DFT results

NbTa2TiC4 [Cmmm] by GGA-PBE → D(E) averaged from about 0.2 eV below to about 0.2 eV above EF 0.322 states/eV per atom
RhPt2Te6 [C2/m] by vdW-DF-C09 → D(E) averaged from about 0.2 eV below to about 0.2 eV above EF 0.256 states/eV per atom
ZnSiAs2 (zinc silicon diarsenide) [P3m1] by GGA-PBE → D(E) averaged from about 0.2 eV below to about 0.2 eV above EF 0.217 states/eV per atom, ⟨vF⟩ 3.466 10⁵ m/s
ordered CoCuAl0.5Ga0.5As [Pm], (100) in-plane biaxial strain of +2.4% by optB88-vdW → D(E) averaged from about 0.2 eV below to about 0.2 eV above EF 0.426 states/eV per atom
MoReO6 [P4/mmm], (001) in-plane biaxial strain of +1% by GGA-PBEsol → D(E) averaged from about 0.2 eV below to about 0.2 eV above EF 0.162 states/eV per atom, strain energy per atom 5.081 meV/atom, average in-plane normal stress (+ tensile, − compressive) 6.294 GPa
AgP3 [Pm-3m] by r²SCAN (remark: doubtful) → D(E) averaged from about 0.2 eV below to about 0.2 eV above EF 0.468 states/eV per atom, ⟨vF⟩ 7.924 10⁵ m/s
ordered CoNiSi0.5Ge0.5 [P-6m2], at 8 GPa by LDA → D(E) averaged from about 0.2 eV below to about 0.2 eV above EF 0.698 states/eV per atom
TaNbTe4 [P-6m2], +1% biaxial strain in the (0001) plane by r²SCAN → D(E) averaged from about 0.2 eV below to about 0.2 eV above EF 0.936 states/eV per atom
AlVC2 [P3m1], +2% biaxial strain in the (0001) plane by GGA-PBE → D(E) averaged from about 0.2 eV below to about 0.2 eV above EF 0.238 states/eV per atom, strain energy per atom 11.30 meV/atom, average in-plane normal stress (+ tensile, − compressive) 7.686 GPa
ZrWSiGe [Pmm2] by revTPSS → D(E) averaged from about 0.2 eV below to about 0.2 eV above EF 0.501 states/eV per atom
Al3Cu3Ru2 [P-6m2] by GGA-PBEsol → D(E) averaged from about 0.2 eV below to about 0.2 eV above EF 0.445 states/eV per atom
ordered Si0.5Sn0.5 [P63/mmc] by GGA-PBEsol → D(E) averaged from about 0.2 eV below to about 0.2 eV above EF 0.520 states/eV per atom, ⟨vF⟩ 9.529 10⁵ m/s